We ran RPBE//rev-vdW-DF2 on the reaction Ru(CH2CHCH2)2(cod)* → Ru(cyclo[CCH2CH2CHCHCH2CH2CH])(CH2CHCH2)2* + H* on Ru(0001) precovered with 7.5 O per nm² (1.59 nm² cell, cod: 1,5-cyclooctadiene) (remark: the barrier may be too high, as the path starts above the reactants' lowest state) and found that its ETS(covered) − ETS(clean), both relative to the gas phase is 0.58 eV. We ran optB88-vdW//rev-vdW-DF2 on (CH₃)₃CNH₂(ad) → (CH₃)₃CNH(ad) + H(ad) on Cp/Mo(110) (Cp precoverage 2.3 × 10¹⁴ cm⁻²) (slab area 1.75 × 10⁻¹⁴ cm² per cell) (remark: the same calculation in rev-vdW-DF2 missed its lab check on clean surfaces' barriers; the clean surface's cell may differ in width) and found that its ETS(covered) − ETS(clean), both relative to the gas phase is 0.27 eV.